Cd2Sn2SbP3 in C2
functional: HSE
calculated direct band gap: 0.77 eV
calculated SOC-corrected band gap: 0.71 eV
mass per unit volume: 5.10 g cm⁻³
energy above the convex hull of competing phases: 28 meV/atom